Simulation summary

Formula  Case  Functional  Remark  Principal ²⁹Si hyperfine value (smallest in size) [MHz]  Principal ²⁹Si hyperfine value (middle in size) [MHz]  Principal ²⁹Si hyperfine value (largest in size) [MHz]
c-Si  Ni_Si center, charge +1, spin 1/2, about C3v symmetry, nucleus: Si with 4 Si at 2.35 to 2.37 Å, 5.99 Å from the atom with the most spin, mean of 3 alike  HSE06  sensitive to the k-mesh; the isotropic part lacks core polarization  -3.31  -3.65  -7.95